Computed values

bilayer of GaSe-type Ga2SSe (Se-Ga-Ga-S from the bottom) on GaSe in AbbA BccB stacking, stacking order: bottom → top, anions: uppercase, in-plane lattices: strained to match | rev-vdW-DF2 (remark: not checked against measurements) | potential step ΔV (upper minus lower vacuum) -290.7 mV | ω$_{shear}$ (rigid layers) 13.4 cm^-1 | layer-breathing mode (LBM) frequency for rigid layers 25.7 cm^-1
a parallel bilayer of CdI2-type ZnBr2 on SnSe2 in AbC AbC stacking, sites lettered from the bottom, anions in capitals, strained to a common lattice | optB86b-vdW (remark: not checked against measurements) | potential step ΔV (upper minus lower vacuum) 112.6 mV | ω$_{shear}$ (rigid layers) 14.7 cm^-1 | layer-breathing mode (LBM) frequency for rigid layers 27.4 cm^-1
a parallel bilayer of GaSe-type AlSe on HfSe2 in AbC BccB stacking, sites lettered from the bottom, anions in capitals, strained to a common lattice | rev-vdW-DF2 (remark: not checked against measurements) | potential step ΔV (upper minus lower vacuum) 31.7 mV | ω$_{shear}$ (rigid layers) 11.4 cm^-1 | layer-breathing mode (LBM) frequency for rigid layers 29.0 cm^-1